rhombohedral CsHf2As3O12 [R-3c] by r2SCAN meta-GGA -> electron mass (in the ab plane) 0.59 m_e, electron mass (along c) 0.54 m_e
triclinic CrGd6Si2S14 [P1] by r2SCAN meta-GGA -> electron mass (at 7° from the normal to the bc plane) 3.4 m_e, electron mass (at 8° from [01−1]) 5.2 m_e, electron mass (at 5° from [011]) 16 m_e
tetragonal SnTiO4 [I-4m2] by r2SCAN meta-GGA -> electron mass (in the ab plane) 0.76 m_e
tetragonal TcCs2IBr5 [I4mm] by r2SCAN+rVV10 -> electron mass (in the ab plane) 2.3 m_e
orthorhombic CuCaO2 [Cmmm] by r2SCAN meta-GGA -> electron mass (along a) 0.56 m_e, electron mass (along b) 40 m_e
rhombohedral InNi2SbO6 [R3] by r2SCAN+U -> electron mass (in the ab plane) 0.31 m_e, electron mass (along c) 0.30 m_e
K2Ca(SO4)2 [R-3m] by r2SCAN meta-GGA -> electron mass (in the ab plane) 0.70 m_e, electron mass (along c) 0.82 m_e
rhombohedral ZrMgN2 [R-3m] by r2SCAN meta-GGA -> electron mass (in the ab plane) 0.38 m_e, electron mass (along c) 0.41 m_e
monoclinic ThCN [C2/m] by r2SCAN meta-GGA -> electron mass (along a) 0.72 m_e, electron mass (along b) 4.7 m_e, electron mass (normal to the ab plane) 11 m_e
triclinic W2CuBiO8 [P-1] by r2SCAN meta-GGA -> electron mass (at 26° from a) 1.1 m_e, electron mass (at 21° from c) 1.3 m_e, electron mass (at 34° from the normal to the ac plane) 3.4 m_e
monoclinic AuAc2P2O [C2/m] by r2SCAN meta-GGA -> electron mass (along a) 0.12 m_e, electron mass (along b) 0.62 m_e, electron mass (normal to the ab plane) 1.1 m_e
monoclinic C14H16N2O2 [P2_1] by r2SCAN+rVV10 -> electron mass (along b) 3.0 m_e, electron mass (at 2° from a) 5.5 m_e